Calculated properties

compound, symmetry, system, functional, heat of formation [eV/atom], measured
Y4As3S, I4/mmm, -, r2SCAN+rVV10, -2.0, -
rhombohedral Ba2O, "R-3m, #166", without spin polarization, hybrid DFT (HSE06), -1.5, -
rhombohedral BiLuBa2O6, "R-3, #148", -, DFT (r2SCAN), -2.7, -
B2 PdBe, Pm-3m, -, DFT (r2SCAN), -0.6, -
wurtz-stannite CdCu2SiS4, -, -, r2SCAN+rVV10, -0.6, -
monoclinic NbMnLaSrO6, "Pc, #7", -, DFT (r2SCAN), -3.1, -
orthorhombic RhMg3Y, "Cmcm, #63", -, DFT (r2SCAN), -0.2, -
tetragonal La4TlTe3, "I4/mmm, #139", -, r2SCAN+rVV10, -1.6, -
Ba3Ti3O8, C2/m, -, DFT (r2SCAN), -3.2, -
monoclinic barium disilicate, -, -, r2SCAN0, -3.2, "BaSi2O5 (Pnma): formation enthalpy = -609 kcal/mol, or -3.301 eV/atom (298 K)"
CuGeO3, P21/c, -, r2SCAN+U, -1.4, -
orthorhombic Si2Se, "Cmcm, #63", -, DFT (r2SCAN), -0.2, -